Calculations on CuInP2S6-type monolayer CuInP2S6 (initially polar structure relaxed under +4% biaxial strain, P pointing up) with HSE06 on r2SCAN+rVV10 geometries (remark: not checked against measurements) yield an out-of-plane 2D polarization (positive upward) of 4.560 pC/m and an electrostatic potential step (vacuum above minus below) of 0.515 V.
Calculations on a single layer of In2S3 adopting an α-In2Se3-type lattice (under +1% biaxial strain, relaxed from a polar initial structure, fourfold-coordinated metal at the bottom and sixfold-coordinated metal on top) with HSE06 on r2SCAN+rVV10 geometries (remark: not checked against measurements) yield an out-of-plane 2D polarization (positive upward) of -14.81 pC/m and an electrostatic potential step (vacuum above minus below) of -1.673 V.